At the PBEsol on r2SCAN+rVV10 geometries level, BaTiO3 (perovskite, 8 f.u.) with 1 N-for-O and 1 F-for-O substitutions (lowest-energy config. found, stress = 0, SG Cm, pseudocubic a ≤ b ≤ c) (remark: not checked against measurements) shows a mean Z*aa(F) of -1.47 e, a mean F BEC along b of -1.47 e and a mean cc component of the Born effective charge tensor of F of -2.58 e. At the PBEsol on r2SCAN+rVV10 geometries level, perovskite SrTiO3 with 1 Ti replaced by Ga and 1 O by F in a supercell of 4 formula units (lowest-energy configuration found, zero stress, space group Pm, pseudocubic axes with a ≤ b ≤ c) (remark: not checked against measurements) shows a mean Z*aa(F) of -1.23 e, a mean F BEC along b of -1.47 e and a mean cc component of the Born effective charge tensor of F of -2.24 e. At the PBEsol on r2SCAN+rVV10 geometries level, perovskite SrTiO3 with 1 Al for Ti and 1 F for O in 4 formula units (lowest arrangement found, stress-free, space group P4, pseudocubic axes a ≤ b ≤ c) (remark: not checked against measurements) shows a mean Z*aa(F) of -1.38 e, a mean F BEC along b of -1.38 e and a mean cc component of the Born effective charge tensor of F of -2.12 e. At the PBEsol on r2SCAN+rVV10 geometries level, perovskite CaTiO3 with 1 Ti replaced by Sc and 1 O by F in a supercell of 8 formula units (lowest-energy config. found, stress = 0, SG P1, pseudocubic a ≤ b ≤ c) (remark: not checked against measurements) shows a mean Z*aa(F) of -1.30 e, a mean F BEC along b of -1.35 e and a mean cc component of the Born effective charge tensor of F of -2.30 e. According to PBEsol on r2SCAN+rVV10 geometries, perovskite BaTiO3 with 1 Ti replaced by Y and 1 O by F in a supercell of 8 formula units (lowest-energy config. found, stress = 0, SG P1, pseudocubic a ≤ b ≤ c) (remark: not checked against measurements) has a mean Z*aa(F) of -1.18 e, a mean F BEC along b of -1.33 e and a mean cc component of the Born effective charge tensor of F of -2.48 e.